{"compound": "CsRb3P2F10", "space_group": "Pmm2", "method": "PET-MAD-S 1.6 (machine-learned potential)", "volume [Å³/atom]": 19.3}
{"compound": "NbW8", "space_group": "I4/mmm", "system": "-1.5% biaxial strain parallel to (001)", "method": "GFN1-xTB (tight binding)", "energy relative to the unstrained cell [meV/atom]": 9.609, "mean in-plane stress, positive in tension [GPa]": -6.307}
{"compound": "ScSb", "space_group": "P213", "method": "PBEsol", "density [g/cm³]": 6.080, "mean distance to the nearest neighbour [Å]": 2.944, "lattice constant a [Å]": 5.668, "mean distance from the Sc site to its 13 nearest neighbours [Å]": 3.244}
{"compound": "HgInAsSe", "space_group": "R3m", "system": "+3.38% shear strain between [1-100] and [11-20]", "method": "HSE06", "calculated smallest direct gap [eV]": 0.151}
{"compound": "ScHOSe", "space_group": "P21/m", "method": "r2SCAN", "hole mass (harmonic mean over directions) [m_e]": 0.667, "shear modulus (Hill average) [GPa]": 33.10, "Young's modulus (Hill average) [GPa]": 87.02, "Poisson's ratio (Hill average)": 0.315, "longitudinal speed of sound in a polycrystal [km/s]": 5.486}
{"compound": "NbTa4Mo", "space_group": "C2/m", "method": "HSE06", "lowest optical phonon at the zone centre (negative if imaginary) [cm⁻¹]": 110.6}
{"compound": "SiGe3", "space_group": "I-42d", "method": "PET-OMat-S (machine-learned potential)", "formation energy [eV/atom]": 0.01}
{"compound": "HfPdFeGa", "space_group": "I-4m2", "method": "PBEsol", "density of states within about 0.4 eV of the Fermi level [states/eV per atom]": 0.586, "shear modulus (Hill average) [GPa]": 53.04, "Young's modulus (Hill average) [GPa]": 144.0, "largest spin moment on one atom [μB]": 1.371, "Poisson's ratio (Hill average)": 0.358, "longitudinal speed of sound in a polycrystal [km/s]": 4.545}